1. gas-phase reaction Zn(NEtMe)2 → ZnH(NEtMe) + MeN=CHMe: ωB97M-V//PBE0-D3(BJ) (remark: not checked against measurements) reaction enthalpy at 298 K 77.6 kJ/mol, Gibbs energy of reaction at 298 K and 1 bar 27 kJ/mol, Gibbs energy of reaction at 500 K and 1 bar -12 kJ/mol, Gibbs energy of reaction at 700 K and 1 bar -50 kJ/mol
2. gas-phase reaction Al(N(CH3)2)2(Me-amd) → Al(CH3NC(CH2)NCH3)(N(CH3)2) + HN(CH3)2, Me-amd: N,N'-dimethylacetamidinate: optB88-vdW//PBE0-D3(BJ) (remark: not checked against measurements) reaction enthalpy at 298 K 221.8 kJ/mol
3. gas-phase reaction SiH3OCH(CH2N(CH3)2)(CH3) → CH3N(CH3)CH2C(CH3)O + SiH4: r2SCAN+rVV10//PBE0-D3(BJ) (remark: not checked against measurements) reaction enthalpy at 298 K 148.5 kJ/mol
4. gas-phase abstraction pathway from TiCl4 + H to TiCl3 + HCl: CCSD(T)//ωB97X-D3(BJ) (remark: the same calculation in ωB97M-V missed its lab check on transition metals' reaction enthalpies) reaction enthalpy at 298 K -59.4 kJ/mol
5. the gas-phase reaction C6H5NH2 + SiCl(OSiH3)3 → HCl + Si(OSiH3)3(NHC6H5), second reactant: a molecular model of a chloride; surface modeled: silica: PBE0-D3(BJ)//ωB97X-D3(BJ) (remark: not checked against measurements) reaction enthalpy at 298 K 22.6 kJ/mol
6. gas-phase protolysis ScCp3 + HI → ScCp2I + CpH: PBE0-D3(BJ)//ωB97X-D3(BJ) (remark: the same calculation in ωB97M-V missed its lab check on transition metals' reaction enthalpies) reaction enthalpy at 298 K -100.5 kJ/mol
7. gas-phase reaction Ru(C2H5)Cp(CO) + Si(OH)(NH2)3 → RuH(OSi(NH2)3)(C2H5)Cp(CO), second reactant: a molecular model of a silanol on nitride; surface modeled: silicon nitride: ωB97M-V//ωB97X-D3(BJ) (remark: not checked against measurements; a species has a lower, rearranged form) reaction enthalpy at 298 K 51.5 kJ/mol, Gibbs energy of reaction at 100 °C and 1 bar 123.8 kJ/mol, Gibbs energy of reaction at 200 °C and 1 bar 144.2 kJ/mol, Gibbs energy of reaction at 300 °C and 1 bar 164.6 kJ/mol, Gibbs energy of reaction at 400 °C and 1 bar 185.0 kJ/mol
8. BCl3 + SiHCl3 → BCl2SiCl3 + HCl (silylation, gas phase): r2SCAN-D4//ωB97X-D3(BJ) (remark: not checked against measurements) reaction enthalpy at 298 K 89.4 kJ/mol
9. the gas-phase ligand exchange IrF6 + AlH3 → IrHF5 + AlH2F: CCSD(T)//ωB97X-D3(BJ) (remark: not checked against measurements; strong spin-orbit coupling is left out) reaction enthalpy at 298 K -211.9 kJ/mol
10. gas-phase reaction AlH2(tBu) → AlH3 + Me2C=CH2: ωB97M-V//PBE0-D3(BJ) (remark: not checked against measurements) reaction enthalpy at 298 K 86.2 kJ/mol, Gibbs energy of reaction at 298 K and 1 bar 46 kJ/mol, Gibbs energy of reaction at 500 K and 1 bar 17 kJ/mol, Gibbs energy of reaction at 700 K and 1 bar -11 kJ/mol
11. gas-phase ligand exchange Ru(C2H5)Cp(CO)2 + BH3 → RuHCp(CO)2 + BH2CH2CH3: ωB97M-V//ωB97X-D3(BJ) (remark: not checked against measurements) reaction enthalpy at 298 K -81.9 kJ/mol, Gibbs energy of reaction at 100 °C and 1 bar -96.2 kJ/mol, Gibbs energy of reaction at 200 °C and 1 bar -100.1 kJ/mol, Gibbs energy of reaction at 300 °C and 1 bar -104.1 kJ/mol, Gibbs energy of reaction at 400 °C and 1 bar -108.1 kJ/mol
12. the gas-phase reaction SbH2(iBu) → SbH3 + Me2C=CH2: PBE0-D3(BJ) (remark: not checked against measurements) reaction enthalpy at 298 K 88.9 kJ/mol, reaction entropy at 298 K and 1 bar 147 J/(mol K)
13. gas-phase reaction SiH(NMe2)3 + HF → SiF(NMe2)3 + H2: ωB97M(2)//PBE0-D3(BJ) reaction enthalpy at 298 K -151.6 kJ/mol
14. the gas-phase protolysis Rh(cod)Cp + HI → Rh(cod)I + CpH, cod: 1,5-cyclooctadiene: PW6B95-D3(BJ)//ωB97X-D3(BJ) (remark: the same calculation in ωB97M-V missed its lab check on transition metals' reaction enthalpies) reaction enthalpy at 298 K 48.0 kJ/mol
15. the gas-phase reaction GeCl3(NEt2) → GeHCl3 + EtN=CHMe: PBE0-D3(BJ) (remark: not checked against measurements) reaction enthalpy at 298 K 103.1 kJ/mol, reaction entropy at 298 K and 1 bar 178 J/(mol K)
16. the gas-phase protolysis ZrF4 + HCOOH → Zr(HCOO)F3 + HF: PW6B95-D3(BJ)//ωB97X-D3(BJ) (remark: the same calculation in ωB97M-V missed its lab check on transition metals' reaction enthalpies) reaction enthalpy at 298 K 17.0 kJ/mol